First-principles data

crystal  space group  theory  remark  formation energy [eV/atom]
tetragonal Al₂GaP₂As  I4mm  LDA  doubtful: it includes the strain energy of another functional's geometry  -0.2
Y5Si3  P63/mcm  r2SCAN  -  -0.8
C6H8In2O4  P-1  rVV10  -  -0.5
tetragonal Ti₅WMn₄  P4/mmm  PBEsol  -  -0.2
cubic InAuSb  F4̄3m  OFR2  -  -0.1
rhombohedral GaIn₄AsBi₄  R3m  PET-OMat-S (machine-learned potential)  -  0.0
tetragonal Sr₃Cu₂Fe₂O₅Se₂  I4/mmm  LDA  doubtful: it includes the strain energy of another functional's geometry  -1.9
trigonal HfPt₂Se₃Te₃  P3m1  r²SCAN+rVV10  -  -0.6